First-principles data

compound	functional	remark	solute relaxation volume Ω_rel [Å^3]	ν0 [THz]	Q (impurity diffusion) [eV]	log10 of the solute diffusion coefficient in cm²/s
dilute Sb in Ag (400 °C, −1.5 GPa)	VASP (PBE)	positive pressure is hydrostatic tension	7.69	1.93	1.37	-12.20